{"compound": "Al3B2As5", "space_group": "#44", "method": "PET-MAD-S 1.6 (machine-learned potential)", "remark": "without LO-TO splitting", "highest Γ-point phonon frequency [cm⁻¹]": 595}